| Compound | Case | Functional | Remark | non-dissociative adsorption energy (negative if bound) [eV] |
|---|---|---|---|---|
| amorphous HfO2 with a surface F density of 6.7 nm⁻² | methoxo(methyl)bis(methylcyclopentadienyl)hafnium adsorbed, 1.19 nm² cell | ωB97M-V//r2SCAN+rVV10 | not checked against measurements; one patch of a glass that a learned potential made; the slab has a lower form | -2.18 |
| clean Ru(0001) | RuO4 adsorbed on a full inhibitor layer of 1-octanethiol (bound by OctSH → C8H17S* + ½ H2; 5.7 per nm²), 1.57 nm² cell | optB88-vdW//r2SCAN+rVV10 | not checked against measurements; it binds more strongly between the inhibitors; the adsorbed precursor is ionized, so this holds only at about one per cell | -0.78 |
| TiN(100) (clean surface) | tricarbonyl(trimethylenemethane)ruthenium adsorbed on a full inhibitor layer of acetone (bound by acetone → C3H5O* + ½ H2; 3.4 per nm²), less one molecule per cell,, 1.78 nm² cell | rev-vdW-DF2//r2SCAN+rVV10 | not checked against measurements | -0.67 |
| amorphous Si3N4 with 4.3 NH2 and 4.3 NH per nm², carrying the product of Mo(MeCp)(CO)2(NO) → Mo(MeCp)(CO)(NO)* + CO | H2 adsorbed, 1.16 nm² cell | ωB97M-V//r2SCAN+rVV10 | not checked against measurements; one patch of a glass that a learned potential made; the reference surface relaxed to a lower form; the slab has a lower form | -0.11 |